Calculated properties

bare Cu(111), ordered monolayer of the phosphonic acid C8H19O3P (R-PO(OH)2 → RPO3H* + ½ H2, R = octyl), 3.64 molecules per nm², 1 per cell
functional: optB88-vdW on rev-vdW-DF2 geometries
remark: not checked against measurements; noisy by about 0.05 eV
work function of the surface without the monolayer: 5.08 eV

clean Mo(110), ordered monolayer of the carboxylic acid C13H26O2 (R-COOH → RCOO* + ½ H2, R = dodecyl), 4.77 molecules per nm², 1 per cell
functional: rev-vdW-DF2
remark: not checked against measurements
work function of the surface without the monolayer: 4.83 eV